Computed values

Formula; Symmetry; System; Functional; Remark; Result
gaseous InMe3(OH2); -; name: aquatrimethylindium; G0W0@ωB97X-D3(BJ)//ωB97X-D3(BJ); not checked against measurements; "binding energy of occupied level 2, counted from the highest, with levels of like energy grouped 11.9 eV; binding energy of occupied level 3, counted from the highest, with levels of like energy grouped 13.3 eV; binding energy of occupied level 4, counted from the highest, with levels of like energy grouped 13.5 eV; binding energy of occupied level 5, counted from the highest, with levels of like energy grouped 14.3 eV; binding energy of occupied level 6, counted from the highest, with levels of like energy grouped 16.2 eV; binding energy of occupied level 7, counted from the highest, with levels of like energy grouped 20.0 eV"
inward diffusion of Cl at the Si-terminated IrSi(011) surface; -; axes b < a < c, 1.3 Cl atoms/nm², from its most stable site up to 2.15 Å deep to that 2.15 to 4.3 Å deep; BEEF-vdW on rescaled rev-vdW-DF2 geometries; "not checked against measurements; a host atom moved far off its site; metastable, as a structure with a displaced host atom lies over 1 eV lower; a whole plane shifted sideways, so it may depend on the slab's size; a lower minimum on the outer side makes the barrier from there higher; the saddle leads to a state with a displaced host atom; not the effective barrier, as the route passes a lower minimum that would trap the atom"; ETS − EIS without zero-point energy 0.72 eV
F in an interstitial site at the commensurate Al3Sc(111)/TaN(0001) interface, TaN in the WC-type structure with N termination; -; minimum-energy site, areal solute density 1/0.87 nm⁻², commensurate 1:4 surface cells, θ = 0°, ε(TaN) = -1.6%, -1.6%; r2SCAN meta-GGA; an idealized interface, with no sites tried inside the TaN; "minimum F-Al distance from the solute 1.93 angstrom; minimum F-Sc distance from the solute 2.05 angstrom; minimum F-N distance from the solute 2.47 angstrom; Bader charge of the F solute -1.03 e; atomic volume of the F solute (Voronoi) 10.7 Å3"
amorphous In-Zn-O with In:Zn = 5:1; -; "O atom (bonded to 2 In and 1 Zn; 3.25 Å from the defect) at interstitial H (charge -1; as H on metal; nearest metals In at 1.8 Å, In at 2.3 Å, In at 2.4 Å, In at 3.6 Å and In at 3.7 Å)"; LAK on r²SCAN geometries; "such values missed their lab check; a learned potential made the glass; usually not the lowest form at this charge; includes a lasting rearrangement of the glass"; ¹⁷O NMR quadrupolar coupling parameter C_Q 3.35 MHz
cassiterite (tin(IV) oxide); -; N substitutional on O (N_{O}), zero net charge, N↑ − N↓ = 1; HSE06 (partly with r²SCAN force constants) + T-matrix; "not checked against measurements; leaves out scattering by the defect's spin or reorientation"; frequency of the lowest phonon-scattering resonance, sharp or broad, determined from scattering phase shifts 8.6 THz
reaction Ta(N(CH3)2)2* → Ta(N(CH3)2)* + N(CH3)2* on Al-terminated Al3Ta(110) precovered with 17.2 Al per nm²; -; surface cell area 1.4 nm²; rev-vdW-DF2; "this method missed its lab check on clean surfaces' barriers; a lower path, on which other bonds change too, may exist; the clean surface was searched harder than the layer"; transition-state destabilization relative to the clean surface, both energies referenced to the gas (positive = less stable) 0.04 eV
hexagonal gallium mononitride; -; In–vacancy defect pair (In_{Ga}–V_{N}), charge +2, spin 1/2, about Cs symmetry, nucleus: Ga with 4 N at 1.92 to 1.99 Å, 6.33 Å from the atom with the most spin, mean of 2 alike; HSE06 hybrid DFT; -; "⁶⁹Ga quadrupole coupling constant 14.8 MHz; quadrupole asymmetry parameter 0.49; Voronoi spin population of the atom 0.002 electrons; atomic s spin population ρs (PAW sphere) 0.001 electrons; spin-up minus spin-down p occupation in the atom's PAW sphere 0.001 electrons; d-projected spin magnetization within the atom's PAW sphere 0.001 electrons"
an extra O atom in amorphous Cu50Zr50; -; mean over cells; r2SCAN meta-GGA; "not checked against measurements; a site's energy may be too low, if the glass itself settled; a most stable site has a host atom moved to another place, and a lower one may have been missed; a learned potential made the glass"; "zero-point correction to the solution energy at the most stable site (from triplet O2 gas) 0.02 eV; ZPE correction to the diffusion activation energy -0.01 eV"
F diffusion along the coincidence interface of Cu(111) with bcc Ta(110); -; 14:10 surface unit cells, twist angle 10.2°, in-plane strain in Ta of 3.1% and -2.7%; r2SCAN meta-GGA; "this method missed its lab check; an idealized interface"; segregation energy referenced to the solute's lowest-energy site in bulk Cu (negative values favor segregation) -1.65 eV
alpha-gallium sesquioxide; -; Cr substitutional on Ga (Cr_{Ga}), neutral charge state, spin moment 3 μB, defect density 1×10²⁰ cm⁻³, orientationally averaged; r²SCAN + T-matrix and Boltzmann transport; "this method missed its lab check; leaves out scattering by the defect's spin or reorientation"; "κ_lat(200 K) 27.3 W m-1 K-1; κ_lat(400 K) 11.5 W m-1 K-1; κ_lat(600 K) 7.46 W m-1 K-1"
aqueous cleavage of the Ti-N bond of Ti(OOH)(OH)2-NHTi(OH)3 (a cluster model of titanium nitride in peroxide) by HF2⁻; -; 3 additional explicit water molecules, 1 M etchant, pathway in which the metal first binds the incoming group; LC-ωPBE-D3(BJ)/SMD//B3LYP-D4; "this method missed its lab check; includes the metal's uptake of water; the metal may hold too few waters; forms with a further bridge, which can be much lower, were left out"; "ΔG(separated reactants → reactant complex) at 25 °C -3.6 kJ mol⁻¹; ΔG‡(TS1) vs. separated reactants (Ti–F formation, 25 °C) 5.9 kJ mol⁻¹; Gibbs energy with respect to the infinitely separated reactants of the intermediate with the bond intact and a new group other than water coordinated to the metal at 25 °C -41.7 kJ mol⁻¹; Gibbs free energy change from the separated reactants to the product complex at 25 °C -108.3 kJ mol⁻¹"
bare tetragonal SrTiO3(001), TiO2-ended; -; ordered monolayer of the amine C10H6F17N (R-NH2 → RNH2*, R = 1H,1H,2H,2H-perfluorodecyl), grafting density 2.2 molecules/nm², 2 per simulation cell; rev-vdW-DF2; this kind of calculation missed its lab check; height of the monolayer's topmost atom above that of the uncoated surface, excluding hydrogen atoms 9.9 angstrom
amorphous mixed oxide of indium, gallium and zinc in the atomic proportions 1:3:6; -; O atom (bonded to 2 Ga and 1 Zn at 1.82 to 1.98 Å), defect-free quenched configuration #7; r2SCAN meta-GGA; "such values missed their lab check; a learned potential made the glass"; "¹⁷O NMR quadrupolar coupling parameter C_Q 5.49 MHz; η (EFG) 0.36"
amorphous In-Ga-O with In:Ga = 2:1; -; "O atom (bonded to 3 In and 1 Ga; 3.38 Å from the defect) at interstitial H (charge -1; as a hydroxyl; nearest metals In at 2.1 Å, In at 2.4 Å, In at 2.4 Å, In at 2.7 Å and In at 2.8 Å)"; r2SCAN meta-GGA; "not checked against measurements; a learned potential made the glass; the structure isn't a minimum in HSE06; it may ionize in a larger cell; metals trap two of the electrons, and in HSE06 such forms are almost never as stable as charge +1; without the cell's charged background, about 0.2 eV higher per unit of positive charge; with the core hole its sign may differ"; "initial-state O 1s core-level shift (CLS) from the mean O binding energy in the defect-free film 0.32 eV; initial-state O 1s core-level shift (CLS) from the same atom's binding energy in the pristine structure -0.02 eV"
Si(100)-2×1 fully covered by H-Si-Si-H dimers; -; recoil ejection of SiH from the surface, kick 50° from the outward normal at a random open azimuth to the group SiH as a whole, which has 3 Si-Si bonds to the surface and whose Si lies 1.39 Å below the highest atom, 1.18 nm² cell at 0 K, one trajectory after a recoil of 10.14 eV, the departing fragment being the kicked atoms with any ligands that hung on them, less any that have broken away; r²SCAN molecular dynamics; -; "upward displacement of the departing fragment at t = 10.08 fs 0.52 angstrom; upward displacement of the departing fragment at t = 21.02 fs 1.01 angstrom; upward displacement of the departing fragment at t = 36.19 fs 1.52 angstrom; upward displacement of the departing fragment at t = 56.91 fs 2.02 angstrom; upward displacement of the departing fragment at t = 80.11 fs 2.52 angstrom; upward displacement of the departing fragment at t = 105.1 fs 3.01 angstrom"
rutile germanium(IV) oxide; P42/mnm; F–N defect pair (F_{O}–N_{O}), charge 0, C2v symmetry, local vibrational mode: the 2nd highest of 2; r2SCAN meta-GGA; "its lab check passed, but had no case like this; may lie within the host's longitudinal optical band"; "harmonic vibrational frequency 899 cm^-1; harmonic LVM frequency (defect nitrogen as ¹⁵N instead of ¹⁴N) 876 cm^-1"